Computed values

When Mn7RuN8 (Fmmm) (close pair) is calculated with PET-OMat-S (machine-learned potential) (remark: not the ground state), the pair binding energy (negative = bound) is 0.078 eV.